Simulation summary

Calculations on pyridine adsorbed on amorphous SiO2 with 4.1 F per nm² (0.69 intact molecules per nm²) with ωB97M-V//r²SCAN+rVV10 (remark: not checked against measurements; one small patch, and a learned potential made the glass; the surface is metastable, as it has a lower form) yield an adsorption energy, defined as E(adsorbate/surface) − E(surface) − E(free adsorbate) of -0.68 eV. With HSE06 on r²SCAN geometries, we obtain for a metal with a share of the trapped electrons at an O vacancy holding one H (charge -1; with two electrons trapped on metals) in amorphous In-Ga-Zn-O (In:Ga:Zn = 3:1:1) (remark: such values missed their lab check; a learned potential made the glass; most sites may ionize in a larger cell; some sites include a lasting rearrangement of the glass; most sites are probably less stable than at charge +1) a gallium-71 quadrupolar coupling magnitude C_Q averaged across 5 sites where the atom is gallium of 23.3 MHz, an absolute ⁷¹Ga C_Q (lowest of 5 sites where that metal is Ga) of 16.9 MHz, an absolute ⁷¹Ga C_Q (highest of 5 sites where that metal is Ga) of 36.6 MHz and a standard deviation (1σ) of the magnitude of the ⁷¹Ga quadrupolar coupling constant C_Q over 5 sites where that atom is Ga of 7.9 MHz. With HSE06 on r²SCAN geometries, we obtain for an O atom (bonded to 2 In and 1 Ga; 2.65 Å from the defect) at an O vacancy holding one H (charge -1; as H on metal; the missing O was bonded to 3 In and 1 Ga; nearest metals In at 2.0 Å, Ga at 2.1 Å, In at 2.2 Å, In at 2.4 Å and Ga at 3.2 Å) in amorphous In-Ga-O with In:Ga = 1:1 (remark: such values missed their lab check; a learned potential made the glass; it may ionize in a larger cell; metals trap two of the electrons, and in HSE06 such forms are almost never as stable as charge +1) a ¹⁷O quadrupole coupling C_Q (eQV_zz/h) of 4.79 MHz. Calculations on an N atom (in C8H25MoN4; bonded to H, 2 C and Mo; donating an H bond to O) of reacted Mo(NMe2)4 (turned into C8H25MoN4 (with H from the slab, on O)) on am-Al2O3 with a surface OH concentration of 7.2 per nm² (adsorbate coverage of 0.90 per nm²) with PBEsol ΔSCF on r²SCAN+rVV10 geometries (remark: its lab check passed, but had no case like this; one small patch, and a learned potential made the glass; the surface is metastable, as it has a lower form; other products may be lower) yield a binding energy Eb of the nitrogen 1s level with respect to the vacuum level of the surface without adsorbates (calibrated to one measured line) of 404.93 eV. Calculations on an H atom (neighbours Ga at 1.53 Å (which has 3 O); nearest O at 2.46 and 2.48 Å) at interstitial H (charge -1; as H on metal; nearest metals Ga at 1.5 Å, Ga at 2.3 Å, Zn at 2.5 Å, Zn at 3.0 Å and Ga at 3.1 Å) in amorphous In-Ga-Zn-O (In:Ga:Zn = 1:1:4) with LAK on r²SCAN geometries (remark: such values missed their lab check, which had only other elements; a learned potential made the glass; usually not the lowest form at this charge) yield a ²H quadrupolar coupling constant (C_Q) of 0.087 MHz and an EFG asymmetry parameter η of 0.07. With PBEsol, we obtain for the band of the Si-H stretch of SiH bonded to three Si (one mode per cell) at the reacting site after the step SnH4(g) → SnH3* + H* (at the two atoms of one dimer (bare Si and bare Si)) on silicon (001) (clean, 2x1 reconstruction) (2.4 nm² supercell) (remark: the product may have lower forms) a harmonic frequency of 2089 1/cm. With r²SCAN+rVV10, we obtain for tetrakis(ethylmethylamido)hafnium adsorbed on a full inhibitor layer of butylphosphonic acid (bound by BuPO3H2 + OH* → PC4H10O3* + H2O; 3.3 per nm²), less one molecule per cell, on amorphous HfO2 film surface with an areal OH density of 6.7/nm² (1.19 nm² surface unit cell) (remark: one patch of a glass that a learned potential made) a shortest N–H distance between the molecule and an inhibitor (N in the molecule, H in the inhibitor) of 1.64 Å, a vertical distance of the precursor's Hf above the undisturbed layer's highest heavy atom of -0.9 Å and an adsorbate net charge from Bader analysis of 0.11 e. With r²SCAN on r²SCAN+rVV10 geometries, we obtain for a surface Cu atom (bonded to 9 Cu, and to Br of the adsorbate; level with the adsorbate-free surface's top heavy atom; one of 4 alike) beside reacted BBr3 (split into BBr2 (on Cu) and Br (on Cu)) on pristine copper (111) substrate (adsorbate coverage of 1.14 per nm²) (remark: other products may be lower) a net Bader charge of the copper atom in the ground state of 0.11 e, a Q_Bader of Cu (final state, incl. core-hole charge) of 0.61 e and a spread of the Cu 2p3/2 initial-state shifts across like atoms (highest minus lowest) of 0.09 eV. Calculations on Mn_{i} in carbon [No. 227] (using elemental reference phases for the atomic chemical potentials) with r²SCAN with HSE06 band edges (remark: a lower state may be missing; not checked against measurements) yield a formation energy ΔEf with the Fermi level at the center of the bandgap of 14.96 eV and a favored charge state for the Fermi level at the gap center of 0.00 e. With HSE06, we obtain for interstitial H in non-crystalline Ga-Zn oxide of metal ratio Ga:Zn = 1:1 (model 2 (162 atoms/cell), Fermi level at EC, reservoir ½H2) (remark: a learned potential made the glass; not checked against measurements) a minimum formation energy across sites in the -1 charge state, excluding non-hydride configurations at -1 of -0.22 eV. Calculations on the surface reaction AlH2Cl* → AlH2* + Cl* on the Al-terminated γ-TiAl(110) surface with harmonic transition-state theory on RPBE//rev-vdW-DF2 (remark: a bond is so stretched that an adsorbate may be little more than its pieces) yield a log10 k_fwd (s⁻¹) at 200 °C of 7.4, a log10 k_fwd (s⁻¹) at 300 °C of 8.3 and a log10 k_fwd (s⁻¹) at 400 °C of 9.0. With r²SCAN+rVV10, we obtain for a tetragonal PbZr0.5Ti0.5O3(001) thin film (space group P4mm) with aluminum (001) top and bottom electrodes shorted together (17 cation planes thick, ending in (Zr,Ti)O2, ordered alloy, fcc Al strained to fit the film, abrupt single-domain model) (remark: not checked against measurements) an out-of-plane strain at the film centre with respect to bulk constrained to the same in-plane lattice of 0.7 % and a bulk-averaged out-of-plane polar cation–anion offset Δz_bulk of 0.42 Å. With DD-PBE0, we obtain for one added water molecule (whole or as two hydroxyls) in amorphous Ga-Zn oxide (Ga:Zn = 2:1) (at a site beside a void where it rests at charge 0 as two hydroxyls, with O bonded to Zn at 1.98 Å, Zn at 2.31 Å, and O bonded to Ga at 1.91 Å, Zn at 1.98 Å, Fermi level at the conduction band minimum, against water vapour) (remark: a learned potential made the glass; not checked against measurements, and a related check on crystals missed; without dispersion; one site in one model; includes a lasting rearrangement of the glass) a formation energy of the defect in the 0 charge state of -0.36 eV. Calculations on a vacancy of O at the 180° domain wall on (11-20) in R3c LiNbO3 (Y wall, q = +2, defect at rhombohedral fractional coordinates (0.25, 0.625, 0.875) of the non-polar parent, wall area per defect 82 Å²) with LDA on r²SCAN+rVV10 geometries (remark: not checked against measurements) yield an Eb of the pristine domain wall (same wall area) of 0.141 eV. Calculations on an O atom (bonded to 1 In and 2 Ga; 2.99 Å from the defect) at an O vacancy (charge 0; the missing O was bonded to 1 In, 2 Ga and 1 Zn; nearest metals In at 1.2 Å, Ga at 1.7 Å, Ga at 2.3 Å, Zn at 2.6 Å and In at 3.6 Å) in a-InGaZnO4 (cooling rate 270 K/ps) with LAK on r²SCAN geometries (remark: such values missed their lab check; a learned potential made the glass) yield a ¹⁷O quadrupole coupling C_Q (eQV_zz/h) of 4.53 MHz. With HSE06 on r²SCAN geometries, we obtain for InP (space group F-43m) doped with 7.3×10²⁰ cm⁻³ Be occupying 3.7% of the In sublattice (periodically arranged neutral impurities, cell dimensions from r2SCAN+rVV10 for the undoped crystal, no spin-orbit interaction) (remark: not checked against measurements) a Fermi level depth below the valence band maximum (undoped host, rigid-band approximation, same hole concentration) of 0.204 eV and a rigid-band DOS at EF of the host at the same p-type carrier concentration of 5.5e+21 per eV per cm³.